First-principles data

crystal & space group & case & functional & inserted Li per f.u. \\
\hline
orthorhombic Sc₂Mo₃O₁₂ & - & element: Li & the filling of voids (r2SCAN) & 0.5 \\
CaTi₃O₇ & Pnma, orthorhombic & element: Li & the filling of voids (r2SCAN) & 0.25 \\